compound	case	theory	remark	transition-state energy relative to the separated reactants [eV]	activation energy from the adsorbed state [eV]
amorphous SiO₂ surface with an OH density of 4.1 nm⁻²	reaction O-[C3H9Si]* + HfCp2Cl2 → O-Hf(C5H5)2Cl* + [C3H9Si]Cl (HfCp2Cl2 = dichlorobis(cyclopentadienyl)hafnium) at a full inhibitor layer of (dimethylamino)trimethylsilane (bound by SiMe3(NMe2) + H* → SiC3H9* + C2H7N; 2.8 per nm²), less one molecule per cell,, 1.45 nm² supercell	ωB97M-V//r²SCAN+rVV10	not checked against measurements; a higher saddle may lie on the way; one patch of a glass that a learned potential made; the slab has a lower form	2.08	3.07